1. IrIn5 (100) surface (No. 140), 10.6 Å thick film: r2SCAN meta-GGA nearest-neighbor distance averaged over all atoms 2.777 Å, geometric slab thickness excluding atomic radii 9.639 Å, minimum interatomic distance 2.655 Å
2. ScPd6Sn2 (P-62m), (10-10) surface, 6.5 Å film: r2SCAN meta-GGA nearest-neighbor distance averaged over all atoms 2.659 Å, geometric slab thickness excluding atomic radii 4.460 Å, minimum interatomic distance 2.652 Å
3. VRuIrGa (110) surface (No. 216), 4.2 Å thick film: r2SCAN meta-GGA nearest-neighbor distance averaged over all atoms 2.412 Å, geometric slab thickness excluding atomic radii 2.703 Å, minimum interatomic distance 2.288 Å
4. Tl2ZnF4 (100) surface (No. 139), 6.2 Å thick film: HSE06 hybrid DFT nearest-neighbor distance averaged over all atoms 2.235 Å, geometric slab thickness excluding atomic radii 4.178 Å, minimum interatomic distance 1.940 Å
5. LaZn2GaGe (010) surface (No. 44), 8.6 Å thick film: r2SCAN meta-GGA nearest-neighbor distance averaged over all atoms 2.669 Å, geometric slab thickness excluding atomic radii 6.861 Å, minimum interatomic distance 2.486 Å
6. IrCo (10-11) surface (No. 166), 6.8 Å thick film: DFT (PBEsol) nearest-neighbor distance averaged over all atoms 2.461 Å, geometric slab thickness excluding atomic radii 5.974 Å, minimum interatomic distance 2.390 Å
7. CaBiO3 (010) surface (No. 14), 9.0 Å thick film: HSE06 hybrid DFT nearest-neighbor distance averaged over all atoms 2.107 Å, geometric slab thickness excluding atomic radii 7.770 Å, minimum interatomic distance 1.998 Å
8. Ca2AlGeAs (010) surface (No. 11), 4.2 Å thick film: HSE06 hybrid DFT nearest-neighbor distance averaged over all atoms 2.583 Å, geometric slab thickness excluding atomic radii 2.425 Å, minimum interatomic distance 2.378 Å
9. AuTlBr4 (No. 12), freestanding sheet, 3L: r2SCAN+rVV10 nearest-neighbor distance averaged over all atoms 2.606 Å, thickness between the outermost atoms 16.34 Å, average spacing between adjacent layers 6.427 Å
10. CrPd8 (110) surface (No. 139), 11.6 Å thick film: r2SCAN meta-GGA (remark: not the ground state) nearest-neighbor distance averaged over all atoms 2.706 Å, geometric slab thickness excluding atomic radii 9.624 Å, minimum interatomic distance 2.674 Å
11. Pt5PdCu4 (101) surface (No. 123), 10.8 Å thick film: r2SCAN meta-GGA nearest-neighbor distance averaged over all atoms 2.587 Å, geometric slab thickness excluding atomic radii 9.880 Å, minimum interatomic distance 2.487 Å
12. Mg6Si2N (111) surface (No. 225), 9.8 Å thick film: r2SCAN meta-GGA nearest-neighbor distance averaged over all atoms 2.278 Å, geometric slab thickness excluding atomic radii 7.468 Å, minimum interatomic distance 2.070 Å